Calculated properties

MACE-MPA-0 (machine-learned potential) predicts that the V-Au-Ni compound VAu6Ni (P4/mmm, tetragonal) has an E_form of 0.1 eV atom⁻¹. PET-OMat-S (machine-learned potential) gives barium palladium oxide (Ba3PdO4) (R-3c, rhombohedral) a V/N of 20 A^3/atom. r²SCAN gives TiNiAl3 (P3m1) (on the lattice of TiAgAl3) an electronic DOS in a window of about ±0.2 eV centered on the Fermi energy of 0.719 states/eV per atom. GGA-PBEsol predicts that Tl2MgFCl3 (Immm, orthorhombic) has a computed minimum direct energy gap of 2.530 eV. r²SCAN predicts that the Ba-Zn-In compound BaZnIn (C2/m, monoclinic) has a lattice constant a of 11.63 Å, a unit-cell parameter b of 5.035 Å, a c lattice constant of 8.360 Å, a density of 5.966 g/cm³, an average nearest-neighbour interatomic distance of 3.051 Å and an interaxial angle β in the conventional cell of 133.8 °. r²SCAN predicts that orthorhombic tridymite (SiO2) (C222_1, orthorhombic) (applied [001]–[100] shear of +1.8%) has an electron band mass of 0.55 m_0. When SiO2 (amorphous) is measured, the electron mass is 0.5 m_e (film, tunnelling effective mass, thermally grown thin oxide, Fowler-Nordheim tunnelling). HSE06 gives lead mercury selenide (Pb5HgSe6) (C2/m, monoclinic) (+1.5% (001) biaxial strain, out-of-plane dimension fixed) a computed minimum direct energy gap of 1.330 eV, a strain energy per atom of 3.928 meV/atom and a direction-averaged in-plane stress σ_ip (positive for tension) of 1.459 GPa. r²SCAN gives Y2ScInN4 (Cmmm) a v_t (polycrystal) of 4.428 km/s and an elastic-constant Debye temperature T_D of 613.6 K. r²SCAN0 predicts that Ge6SnTe8 (R-3) has a computed minimum direct energy gap of 1.150 eV. PET-MAD-S 1.6 (machine-learned potential) gives La6As2SbBi3 (C2/m, monoclinic) (remark: without LO-TO splitting) a highest optical phonon frequency at Γ of 141 cm^-1. LDA gives C3H20N4Se10 (Fmm2, orthorhombic) (remark: doubtful) a harmonic average of the effective mass of holes over crystal directions of 3.849 m_0. HSE06 predicts that PtZrSe3Te (Pm, monoclinic) (+1.5% [001] uniaxial strain) (remark: doubtful) has a computed minimum direct energy gap of 0.333 eV. GGA-PBEsol gives the Ti-Ag-Al compound Ti2Ag3Al3 (Pmmm, orthorhombic) an electronic DOS in a window of about ±0.2 eV centered on the Fermi energy of 0.744 states/eV per atom. GGA-PBEsol gives LaCuOS (P4/nmm) (on the lattice of LaCuOSe) (remark: without LO-TO splitting) a highest optical phonon frequency at Γ of 440 cm^-1. r²SCAN predicts that Cu2ZnSnS4 (Pmn21) has a computed minimum direct energy gap of 0.422 eV. HSE06+D3(BJ) gives Hf2VSe4Te2 (P3m1) (on the lattice of Mo2VSe4Te2) a net spin moment of 0.1 μB/atom.